Computed values

* K2PtCl6-type rubidium hexachlorohafnate: r2SCAN+rVV10 hole mass in the heaviest direction 1.99 mₑ, holes' distance to the next band at their edge 0.00 eV, electrons' least distance to the next band, among the states near their edge 0.00 eV, holes' least distance to the next band, among the states near their edge 0.00 eV, mean mass of the heavier carrier 2.02 mₑ, ratio of the heavier carrier's mean mass to the lighter one's 1.02
* In3P2SCl (space group Pmn2_1): r2SCAN+rVV10 (remark: or more) hole mass in the heaviest direction 50 mₑ
* orthorhombic indium(II) sulfide: r2SCAN+rVV10 hole mass in the heaviest direction 0.93 mₑ, holes' distance to the next band at their edge 1.00 eV, electrons' least distance to the next band, among the states near their edge 0.63 eV, holes' least distance to the next band, among the states near their edge 0.56 eV, mean mass of the heavier carrier 0.45 mₑ, contrast between the electrons' and the holes' directions 9.1
* NbS2Cl2 (space group C2/m): r2SCAN+rVV10 hole mass in the heaviest direction 11.18 mₑ, holes' distance to the next band at their edge 1.14 eV, electrons' least distance to the next band, among the states near their edge 0.44 eV, holes' least distance to the next band, among the states near their edge 0.89 eV, mean hole mass within the layers 3.92 mₑ
* Ag2YBiS4 (space group P3m1): GGA-PBE hole mass in the heaviest direction 2.48 mₑ, density-of-states mass of the holes 5.43 mₑ, holes' distance to the next band at their edge 0.48 eV, holes' least distance to the next band, among the states near their edge 0.22 eV, complexity factor of the holes 7.6
* LiBaSb (space group P-6m2): r2SCAN+rVV10 hole mass in the heaviest direction 1.03 mₑ, holes' distance to the next band at their edge 0.21 eV, electrons' least distance to the next band, among the states near their edge 0.09 eV, holes' least distance to the next band, among the states near their edge 0.00 eV, mean mass of the heavier carrier 0.47 mₑ, contrast between the electrons' and the holes' directions 21.1
* antimony(III) bromide (SbBr3) (space group P2_12_12_1): r2SCAN+D3 hole mass in the heaviest direction 5.378 mₑ, holes' distance to the next band at their edge 0.05 eV, ratio of the heavier carrier's mean mass to the lighter one's 3.09, mean mass of the heavier carrier 2.48 mₑ
* TlPb2Ta3O10 (space group P4/mmm): a calculation of effective masses (r2SCAN on HSE06's structure, without spin-orbit coupling) hole mass in the heaviest direction 6.01 mₑ, holes' distance to the next band at their edge 0.20 eV, electrons' least distance to the next band, among the states near their edge 0.14 eV, holes' least distance to the next band, among the states near their edge 0.13 eV